Computed values

Pd8GaGe2 (C2/m)
functional: r2SCAN
formation energy: -0.5 eV per atom

Zr2Co3Ga (P63/mmc), (10-12) face
functional: r2SCAN
surface energy: 2.0 J/m²

Zn2SnS4 (I-42m)
functional: ensemble Monte Carlo (on r2SCAN's valleys corrected by HSE06)
mean velocity of electrons over their first 50 nm at 20 kV/cm: 0.44 10⁷ cm/s
drift velocity of electrons at 20 kV/cm: 0.492 10⁷ cm/s

Gd3Y13O24 (P1)
functional: HSE06, on the structure from r2SCAN
electronic permittivity: 3.59

bixbyite scandium oxide
functional: HSE06
lattice thermal conductivity along a at 300 K by the Boltzmann equation in HSE06: 14.25 W/(m K)
lattice thermal conductivity along b at 300 K by the Boltzmann equation in HSE06: 14.25 W/(m K)
lattice thermal conductivity along c at 300 K by the Boltzmann equation in HSE06: 14.25 W/(m K)
free path beyond which half of the heat is carried at 300 K by the Boltzmann equation in HSE06: 71.8 nm
mean lattice thermal conductivity with one isotope of each element at 300 K by the Boltzmann equation in HSE06: 14.29 W/(m K)
share of the heat-carrying phonons' scattering that is by four-phonon collisions at 300 K by the Boltzmann equation in HSE06: 2.2 %
expt.: thermal conductivity = 17 W/(m K) (bixbyite, 298 K), thermal conductivity = 16.5 W/(m K) (bixbyite, 303 K, undoped)

Pb2La4Cl3 (P-3m1)
functional: rev-vdW-DF2
density: 6.28 g/cm³
energy above competing phases: 110 meV/atom
states at Fermi level: 0.36 per eV per atom

Tl3O4 (Fd-3m)
functional: PBEsol
volume: 16 Å³ per atom

Mn6Ga2C (P4/mmm)
functional: r2SCAN, Reuss's bound at 300 K
Reuss bulk modulus at 300 K by r2SCAN: 93.1 GPa

CaNb2O4 (Pbcm)
functional: HSE06
calculated least direct gap: 2.36 eV
calculated band gap with spin-orbit coupling: 2.08 eV

GeAs4O12 (Pbcn), (100) face
functional: r2SCAN
surface energy: 0.5 J/m²

Ba2CaTeO6 (Fm-3m)
functional: HSE06
formation energy: -2.4 eV per atom

Sr2ZnGe2O7 (P-421m)
functional: r2SCAN
calculated Kane energy of the transition across the least direct gap: 3.00 eV

ScZr6N8 (Fm-3m)
functional: linear response in r2SCAN
electron-phonon coupling λ: 0.47

RaSr3Ti4O12 (I4mm)
functional: r2SCANh, of the electrons alone, at long wavelengths
birefringence: 0.079
refractive index: 2.254

Ca3V2Si3O12 (Ia-3d)
functional: harmonic phonons (r2SCAN+U, with PBEsol+U's Born charges)
mean phonon frequency by r2SCAN+U: 446 cm⁻¹
zero-point energy by r2SCAN+U: 83.0 meV per atom
root-mean-square displacement of O along one axis at 0 K by r2SCAN+U: 0.0525 Å
mean force constant of O by r2SCAN+U: 277 N/m
root-mean-square displacement of O along one axis at 298 K by r2SCAN+U: 0.071 Å
mean frequency of O's phonons by r2SCAN+U: 491 cm⁻¹

Ca2FeTaO6 (P21/m), (10-1) surface
functional: r2SCAN
ionization energy: 4.1 eV

Zr2N (P42/mnm)
functional: r2SCAN
bulk modulus: 184 GPa

ordered MoTe0.5Se1.5 (P3m1)
functional: HSE06 with spin-orbit coupling where it matters, at 300 K
density-of-states mass of the electrons in HSE06: 2.29 mₑ

ordered CdTe0.25S0.75 (Pmn21)
functional: r2SCAN+rVV10
density: 5.15 g/cm³
energy above competing phases: 15 meV/atom
cohesive energy: 2.83 eV/atom

Sc4NiAu3 (P4/mmm), (111) surface, no spin
functional: r2SCAN
work function: 3.4 eV

Ba8ZrNb19O36 (P4/mmm)
functional: r2SCAN, for the best-conducting or the mean polarisation
remark: above a zero of ε1 at 0.89 eV that is too damped to count
energy of the lowest plasmon for the best-conducting or the mean polarisation: 13.35 eV

Fe6Ga2Al (C2/m)
functional: r2SCAN
magnetic moment: 1.7 μB per atom

Tl2SnS3 (Cmcm)
functional: HSE06
formation energy: -0.4 eV per atom

In2AlSb3 (I-4m2)
functional: HSE06
calculated band gap: 0.8 eV